Relaxed structures from a DFT study of interstitial Zn at the Al core of the 30° Shockley partial in AlAs (F-43m)

They can include metastable forms and reference structures, such as a clean host or a free molecule. Learned potentials proposed many of the starting structures, and made any amorphous part.

The defect in the dipole's cell (Al288As288Zn, charge +2), relaxed in r2SCAN:
577
Lattice="21.4726 -19.6914 0.9582 20.3661 19.6914 -0.876 0 0 16.0645" pbc="T T T"
As 12.512 9.415 -0.381
Al 14.848 10.227 -0.264
Al 28.766 10.234 -0.315
As 17.214 6.14 -0.211
As 24.183 6.131 -0.176
Al 19.537 6.951 -0.177
Al 26.489 6.954 -0.226
As 19.511 9.409 -0.194
As 26.462 9.405 -0.235
Al 21.83 10.224 -0.186
As 14.873 12.697 -0.243
As 21.833 12.682 -0.154
Al 17.209 13.506 -0.164
Al 24.146 13.499 -0.182
Al 24.245 3.677 -0.112
As 17.272 15.969 -0.075
As 24.169 15.957 -0.108
Al 19.608 16.806 -0.053
Al 15.236 0.415 0.035
Al 22.066 0.399 0.03
As 12.992 -0.462 0.122
Al 26.886 -2.882 0.227
Al 13.014 -2.924 0.275
As 31.701 -3.61 0.354
Al 10.742 -6.307 0.46
Al 31.671 -6.108 0.464
As 10.777 -3.897 0.465
Al 32.272 0.648 0.539
As 8.401 -7.018 0.589
Al 6.101 -2.899 0.705
Al 34.072 -2.869 0.792
As 6.148 -0.428 0.841
Al 3.91 0.444 0.946
As 41.26 -0.42 1.053
Al 38.96 0.415 1.114
As 34.356 -0.435 1.227
As 4.237 2.886 1.199
Al 6.597 3.685 1.266
Al 34.596 3.75 1.449
As 6.653 6.145 1.367
As 34.587 6.193 1.499
Al 8.999 6.929 1.549
As 32.272 3.001 1.603
Al 11.344 10.257 1.604
As 11.438 2.818 1.659
As 13.704 6.137 1.703
Al 29.944 7.021 1.673
As 29.937 9.459 1.682
As 9.594 -0.615 1.75
As 30.18 -0.424 1.834
Al 13.761 3.677 1.778
Al 27.721 3.683 1.826
As 20.704 6.133 1.839
As 27.662 6.139 1.772
Al 23.018 6.95 1.831
Al 16.035 6.952 1.782
As 16.02 9.413 1.755
As 22.99 9.405 1.818
Al 18.348 10.226 1.811
Al 25.302 10.22 1.78
As 18.364 12.687 1.844
As 25.297 12.675 1.809
As 18.456 2.861 1.888
As 25.424 2.857 1.898
Al 20.771 3.677 1.903
Al 20.687 13.508 1.863
As 20.74 15.969 1.945
Al 23.06 16.804 1.926
As 23.248 -0.426 2.048
Al 11.784 0.403 2.048
Al 25.543 0.404 2.03
As 16.306 -0.415 2.097
Al 18.609 0.409 2.052
As 18.748 -16.816 2.195
Al 21.073 -15.985 2.159
As 21.142 -13.526 2.239
Al 23.469 -12.707 2.248
Al 21.137 -6.151 2.247
As 21.076 -3.694 2.178
Al 16.438 -2.871 2.205
Al 23.39 -2.88 2.185
Al 16.534 -12.686 2.297
As 16.53 -10.235 2.325
As 23.493 -10.245 2.277
Al 18.846 -9.42 2.28
Al 25.821 -9.432 2.321
As 18.821 -6.965 2.263
As 25.817 -6.966 2.292
Al 14.181 -6.163 2.345
As 14.139 -3.706 2.303
As 28.115 -3.676 2.266
Al 30.45 -2.857 2.3
Al 28.146 -6.148 2.361
Al 9.562 -3.015 2.39
As 30.494 -10.281 2.464
Al 11.893 -9.444 2.462
As 11.88 -7 2.492
As 32.837 -6.948 2.509
Al 7.238 -6.206 2.607
Al 35.183 -6.172 2.719
As 7.252 -3.756 2.662
Al 7.497 0.415 2.729
As 35.239 -3.703 2.807
Al 37.594 -2.887 2.898
As 2.842 -0.424 2.961
Al 0.555 0.421 3.013
Zn 31.918 0.903 3.024
As 37.796 -0.425 3.109
Al 35.516 0.427 3.252
As 7.817 2.824 3.259
As 35.662 2.888 3.454
Al 33.442 7 3.532
Al 10.187 3.589 3.6
As 10.18 6.073 3.586
As 12.511 9.413 3.634
Al 31.153 3.788 3.727
As 31.121 6.223 3.652
Al 12.509 6.935 3.688
Al 28.773 10.254 3.698
As 14.94 2.856 3.825
As 28.899 2.854 3.831
As 17.208 6.134 3.805
As 24.188 6.136 3.837
Al 19.532 6.95 3.838
Al 26.495 6.958 3.781
As 19.512 9.409 3.822
As 26.47 9.413 3.777
Al 14.847 10.223 3.754
Al 21.832 10.228 3.828
As 14.872 12.691 3.776
Al 24.161 13.511 3.832
As 21.95 2.857 3.919
Al 17.27 3.676 3.876
Al 24.253 3.682 3.896
As 21.843 12.689 3.861
Al 17.206 13.503 3.853
As 17.263 15.966 3.942
As 24.215 15.975 3.906
As 26.754 -0.419 4.035
Al 22.091 0.404 4.042
Al 29.072 0.394 3.971
Al 19.597 16.8 3.965
As 19.796 -0.42 4.055
Al 15.08 0.408 4.07
As 22.222 -16.81 4.158
Al 17.616 -15.979 4.225
Al 24.555 -15.982 4.17
As 17.607 -3.696 4.209
As 24.583 -3.694 4.209
Al 19.912 -2.874 4.177
Al 26.903 -2.872 4.243
As 12.744 -0.429 4.184
As 17.672 -13.52 4.293
As 24.627 -13.523 4.258
Al 19.991 -12.699 4.255
Al 26.961 -12.711 4.323
As 20.004 -10.24 4.285
As 26.995 -10.244 4.341
Al 15.378 -9.424 4.345
Al 22.326 -9.425 4.281
As 15.354 -6.974 4.336
As 22.31 -6.965 4.262
Al 17.663 -6.151 4.273
Al 24.634 -6.155 4.286
Al 12.956 -2.882 4.295
As 13.071 -10.255 4.434
Al 29.33 -9.432 4.446
As 29.344 -6.949 4.395
As 31.702 -3.586 4.392
Al 10.687 -6.144 4.483
Al 31.672 -6.092 4.485
As 10.643 -3.656 4.495
As 8.392 -6.989 4.604
Al 6.172 -2.898 4.715
Al 34.077 -2.866 4.818
As 6.431 -0.433 4.809
Al 4.091 0.413 4.935
As 41.229 -0.428 5.077
Al 38.949 0.418 5.136
As 4.264 2.87 5.205
As 34.402 -0.438 5.266
Al 32.257 0.707 5.35
Al 6.614 3.675 5.264
As 6.661 6.139 5.371
Al 34.6 3.8 5.499
As 34.604 6.233 5.531
Al 9.003 6.93 5.558
Al 11.345 10.256 5.618
As 11.394 2.788 5.699
As 13.693 6.118 5.722
Al 29.949 7.014 5.673
As 29.939 9.454 5.686
As 32.298 3.095 5.767
Al 13.737 3.652 5.803
Al 27.712 3.689 5.829
As 27.662 6.144 5.781
Al 16.027 6.942 5.799
Al 23.016 6.95 5.841
As 16.016 9.406 5.773
As 22.988 9.405 5.831
Al 18.346 10.222 5.827
Al 25.3 10.218 5.791
As 25.292 12.67 5.828
As 18.458 2.861 5.898
As 25.419 2.856 5.907
Al 20.771 3.679 5.91
As 20.703 6.134 5.851
As 18.365 12.685 5.859
Al 20.689 13.507 5.876
Al 23.065 16.808 5.929
As 16.321 -0.422 6.048
Al 18.614 0.409 6.031
Al 25.564 0.403 6.027
As 20.744 15.969 5.956
As 23.261 -0.422 6.062
As 30.204 -0.405 6.07
As 18.757 -16.814 6.212
Al 21.078 -15.98 6.176
As 21.082 -3.689 6.199
Al 16.436 -2.877 6.203
Al 23.397 -2.877 6.199
As 21.142 -13.521 6.255
Al 16.55 -12.667 6.318
Al 23.466 -12.699 6.265
As 16.539 -10.219 6.349
As 23.492 -10.239 6.293
Al 18.854 -9.411 6.299
Al 25.82 -9.43 6.339
As 18.825 -6.957 6.285
As 25.816 -6.966 6.309
Al 14.185 -6.168 6.343
Al 21.142 -6.146 6.265
As 14.139 -3.714 6.279
As 28.112 -3.682 6.286
Al 30.439 -2.845 6.346
Al 11.655 0.389 6.266
Al 11.894 -9.45 6.439
As 11.882 -7.007 6.436
Al 28.144 -6.15 6.379
As 30.495 -10.281 6.476
As 32.838 -6.951 6.524
Al 7.232 -6.214 6.635
Al 9.535 -3.011 6.627
Al 35.184 -6.179 6.738
As 7.23 -3.77 6.716
As 35.242 -3.712 6.827
Al 37.599 -2.894 6.922
As 2.866 -0.416 6.913
Al 0.569 0.421 6.996
Al 7.367 0.439 6.951
As 9.539 -0.606 7.25
As 37.827 -0.436 7.151
Al 35.568 0.443 7.235
As 7.779 2.858 7.295
As 35.704 2.893 7.464
Al 10.165 3.606 7.63
As 10.172 6.085 7.603
Al 33.431 7.036 7.552
As 12.512 9.414 7.649
Al 31.088 3.855 7.724
As 31.102 6.277 7.692
Al 12.506 6.937 7.704
Al 28.765 10.238 7.709
As 14.963 2.857 7.838
As 17.214 6.14 7.82
As 24.18 6.134 7.848
Al 26.485 6.958 7.791
As 19.512 9.408 7.837
As 26.461 9.409 7.789
Al 14.848 10.223 7.771
Al 21.831 10.223 7.843
As 14.875 12.692 7.796
Al 24.148 13.498 7.848
As 21.935 2.855 7.93
As 28.855 2.897 7.859
Al 17.282 3.686 7.887
Al 24.238 3.68 7.902
Al 19.537 6.951 7.853
As 21.834 12.681 7.877
Al 17.211 13.502 7.871
As 24.171 15.956 7.923
Al 22.062 0.401 8.045
Al 28.983 0.447 8.002
As 17.274 15.966 7.963
Al 19.612 16.803 7.983
As 19.757 -0.416 8.068
As 26.711 -0.42 8.068
Al 15.235 0.416 8.065
As 22.23 -16.812 8.17
Al 17.647 -15.972 8.246
Al 24.564 -15.985 8.177
As 17.59 -3.687 8.226
As 24.582 -3.694 8.227
Al 19.899 -2.87 8.19
As 12.991 -0.462 8.152
As 17.681 -13.515 8.312
As 24.629 -13.526 8.267
Al 19.999 -12.695 8.274
Al 26.966 -12.723 8.334
As 20.009 -10.238 8.302
Al 22.329 -9.423 8.299
As 22.312 -6.965 8.279
Al 24.634 -6.154 8.303
Al 17.653 -6.144 8.29
Al 13.014 -2.924 8.306
Al 26.902 -2.875 8.26
As 26.994 -10.254 8.356
Al 15.369 -9.411 8.363
As 15.339 -6.959 8.356
As 29.337 -6.96 8.412
As 31.691 -3.624 8.412
As 13.051 -10.211 8.454
Al 29.328 -9.442 8.463
Al 10.742 -6.307 8.49
Al 31.668 -6.119 8.507
As 10.777 -3.897 8.496
As 8.4 -7.014 8.617
Al 6.103 -2.9 8.736
Al 34.052 -2.897 8.824
As 6.151 -0.428 8.874
Al 3.914 0.444 8.98
As 41.272 -0.424 9.096
As 34.308 -0.427 9.178
Al 38.978 0.416 9.166
As 4.237 2.886 9.231
Al 6.598 3.684 9.298
As 6.653 6.144 9.4
Al 34.607 3.784 9.487
As 34.591 6.218 9.534
Al 32.239 0.679 9.6
Al 8.999 6.927 9.581
Al 11.346 10.248 9.637
As 11.438 2.817 9.69
As 32.279 3.052 9.694
As 13.705 6.136 9.734
Al 29.927 7.05 9.704
As 29.93 9.482 9.713
As 9.596 -0.615 9.782
Al 13.761 3.677 9.81
Al 27.667 3.719 9.847
As 27.644 6.168 9.801
Al 16.036 6.95 9.815
As 16.021 9.411 9.789
As 22.99 9.405 9.848
Al 18.35 10.222 9.844
Al 25.302 10.221 9.809
As 25.297 12.675 9.84
As 18.454 2.861 9.918
As 25.388 2.863 9.921
Al 20.768 3.677 9.93
As 20.703 6.133 9.869
Al 23.016 6.95 9.858
As 18.368 12.683 9.876
Al 20.691 13.504 9.896
As 30.171 -0.42 10.037
Al 25.504 0.41 10.036
As 20.745 15.965 9.979
Al 23.064 16.801 9.959
As 16.304 -0.415 10.127
As 23.22 -0.428 10.066
Al 11.785 0.403 10.08
Al 18.605 0.409 10.078
As 18.77 -16.815 10.237
Al 21.09 -15.982 10.196
As 21.073 -3.695 10.208
Al 16.437 -2.87 10.236
Al 23.385 -2.881 10.212
As 21.147 -13.524 10.273
Al 16.542 -12.676 10.331
Al 23.472 -12.706 10.282
As 23.493 -10.245 10.31
Al 18.849 -9.417 10.312
As 18.821 -6.962 10.295
As 25.814 -6.968 10.326
Al 21.137 -6.15 10.278
As 14.139 -3.704 10.335
As 28.107 -3.682 10.306
As 16.533 -10.227 10.358
Al 25.821 -9.433 10.354
Al 14.181 -6.16 10.378
Al 28.143 -6.154 10.397
Al 9.563 -3.015 10.422
Al 30.442 -2.877 10.365
As 30.494 -10.285 10.496
Al 11.892 -9.438 10.495
As 11.879 -6.995 10.525
As 32.839 -6.961 10.545
Al 7.238 -6.205 10.638
As 7.253 -3.755 10.693
Al 35.18 -6.17 10.752
As 35.228 -3.696 10.843
Al 7.499 0.414 10.762
Al 37.587 -2.89 10.929
As 2.849 -0.427 10.997
As 37.753 -0.423 11.136
Al 0.565 0.42 11.052
Al 35.472 0.451 11.247
As 7.818 2.823 11.292
As 35.672 2.9 11.478
Al 10.188 3.587 11.633
As 10.18 6.072 11.618
Al 33.431 7.001 11.568
Al 31.061 3.823 11.696
As 31.098 6.25 11.681
Al 12.51 6.931 11.721
As 12.513 9.408 11.667
Al 28.768 10.264 11.734
As 28.821 2.895 11.847
As 17.21 6.132 11.839
Al 26.483 6.972 11.817
As 26.465 9.423 11.811
Al 14.847 10.224 11.785
As 14.872 12.693 11.807
As 14.942 2.856 11.858
Al 17.273 3.674 11.909
Al 24.235 3.686 11.928
As 24.18 6.14 11.869
Al 19.534 6.947 11.872
As 19.514 9.407 11.855
Al 21.834 10.225 11.861
As 21.846 12.686 11.894
Al 17.207 13.502 11.883
Al 24.163 13.508 11.865
As 24.217 15.973 11.939
Al 28.916 0.45 11.966
As 21.936 2.857 11.95
As 17.265 15.965 11.968
Al 19.597 16.799 11.995
As 19.782 -0.423 12.084
As 26.656 -0.427 12.052
Al 15.083 0.408 12.103
Al 22.073 0.403 12.067
As 22.229 -16.812 12.196
Al 24.56 -15.983 12.206
As 17.604 -3.698 12.241
As 24.567 -3.7 12.241
Al 19.908 -2.877 12.208
As 12.746 -0.428 12.217
Al 17.627 -15.976 12.257
As 17.671 -13.518 12.327
As 24.627 -13.524 12.293
Al 19.991 -12.699 12.288
As 20.001 -10.241 12.317
Al 22.323 -9.428 12.314
As 22.303 -6.969 12.294
Al 17.66 -6.153 12.305
Al 24.626 -6.161 12.319
Al 12.956 -2.881 12.328
Al 26.883 -2.878 12.274
Al 26.961 -12.714 12.356
As 26.992 -10.249 12.374
Al 15.375 -9.425 12.379
As 15.352 -6.975 12.369
As 29.337 -6.961 12.429
As 31.694 -3.624 12.43
As 13.066 -10.253 12.468
Al 29.327 -9.44 12.479
Al 10.687 -6.142 12.517
Al 31.668 -6.117 12.522
As 10.644 -3.654 12.528
As 8.39 -6.981 12.639
Al 6.174 -2.9 12.748
Al 34.051 -2.85 12.848
As 6.434 -0.434 12.843
Al 4.095 0.412 12.97
As 41.216 -0.427 13.101
As 34.239 -0.391 13.207
Al 38.931 0.417 13.157
As 4.267 2.868 13.24
Al 6.615 3.674 13.298
As 6.662 6.138 13.404
Al 34.556 3.77 13.513
As 32.232 3.059 13.647
As 34.587 6.209 13.56
Al 9.003 6.928 13.591
As 11.395 2.788 13.732
Al 29.938 7.024 13.711
As 29.934 9.462 13.721
Al 11.346 10.25 13.652
Al 13.739 3.652 13.837
As 13.694 6.118 13.756
As 27.649 6.159 13.817
Al 16.028 6.942 13.832
As 16.017 9.406 13.804
Al 25.299 10.218 13.831
As 30.052 -0.45 13.923
As 18.459 2.86 13.934
As 25.396 2.859 13.941
Al 27.68 3.708 13.869
As 20.704 6.132 13.887
Al 23.017 6.949 13.88
As 22.988 9.403 13.867
Al 18.346 10.222 13.859
As 18.365 12.685 13.89
As 25.292 12.67 13.864
Al 20.689 13.507 13.908
Al 20.772 3.677 13.95
As 20.743 15.969 13.986
Al 23.064 16.808 13.961
As 16.322 -0.423 14.083
As 23.222 -0.429 14.093
Al 18.617 0.407 14.069
Al 25.509 0.405 14.059
Al 32.192 0.674 14.075
As 18.753 -16.817 14.246
Al 21.075 -15.983 14.21
As 21.072 -3.696 14.231
Al 16.436 -2.877 14.237
Al 23.384 -2.882 14.232
As 21.139 -13.525 14.288
Al 23.463 -12.703 14.298
As 23.487 -10.244 14.325
Al 18.846 -9.419 14.331
As 18.819 -6.964 14.317
As 25.806 -6.975 14.342
Al 21.135 -6.153 14.298
As 14.139 -3.714 14.312
As 28.085 -3.7 14.316
Al 11.657 0.389 14.3
Al 16.534 -12.68 14.35
As 16.53 -10.23 14.38
Al 25.815 -9.437 14.371
Al 14.184 -6.169 14.377
Al 28.133 -6.165 14.412
Al 30.403 -2.863 14.352
As 30.496 -10.284 14.509
Al 11.892 -9.45 14.475
As 11.881 -7.007 14.47
As 32.842 -6.959 14.557
Al 7.232 -6.214 14.672
Al 9.536 -3.011 14.661
Al 35.183 -6.168 14.764
As 7.23 -3.77 14.751
As 35.238 -3.697 14.847
Al 37.597 -2.893 14.945
As 2.861 -0.416 14.942
Al 0.562 0.42 15.021
Al 7.368 0.439 14.984
As 37.796 -0.435 15.155
Al 35.504 0.378 15.245
As 9.54 -0.606 15.283
As 7.78 2.858 15.329
As 35.662 2.852 15.475
As 10.172 6.086 15.636
Al 33.428 7.023 15.583
Al 10.165 3.607 15.663
Al 31.095 3.829 15.68
As 31.102 6.257 15.71
Al 12.506 6.938 15.738
Al 28.924 0.416 15.919
As 14.964 2.857 15.872
As 28.857 2.876 15.86
Al 17.282 3.686 15.922
As 21.941 2.854 15.972
As 19.759 -0.417 16.109
As 26.662 -0.432 16.082
As 22.227 -16.813 16.203
Al 24.562 -15.986 16.21
Al 19.898 -2.872 16.226
Al 17.608 -15.99 16.267
As 17.667 -13.53 16.341
As 24.628 -13.527 16.299
Al 19.986 -12.705 16.305
As 20.001 -10.246 16.334
Al 22.322 -9.43 16.332
As 22.305 -6.971 16.311
Al 24.627 -6.161 16.336
Al 17.651 -6.146 16.323
As 17.589 -3.69 16.259
As 24.57 -3.702 16.26
Al 26.965 -12.723 16.366
As 26.995 -10.254 16.388
Al 15.367 -9.417 16.396
As 15.338 -6.963 16.389
As 29.34 -6.959 16.442
As 13.05 -10.221 16.486
Al 29.329 -9.44 16.495
